Task: estimate the HSE06 hybrid DFT result for a neutral In vacancy (site 3 of 5) in In5SnSb3Te in P1 (30-atom cell, from the pure elements) (remark: doubtful: it includes the strain energy of another functional's geometry).
Answer: defect formation enthalpy ΔHf 2.54 eV

Q: What does r2SCAN meta-GGA give for neutral lead on the selenium site (site 2 of 2) in tetragonal Pb4Se3Te in I4/mmm (relative to the pure elements, supercell of 40 atoms) (remark: doubtful)?
A: The defect formation enthalpy ΔHf is 2.78 eV.

Q: What does DFT (PBEsol) give for neutral interstitial carbon in trigonal ZrPd2P2 in P-3m1 (relative to the pure elements, supercell of 30 atoms)?
A: The defect formation enthalpy ΔHf is 2.80 eV.

Task: estimate the MACE-MPA-0 (machine-learned potential) result for neutral interstitial oxygen in tetragonal ScZr2InN in P4/mmm (relative to the pure elements, supercell of 30 atoms) (remark: doubtful).
Answer: defect formation enthalpy ΔHf -4.01 eV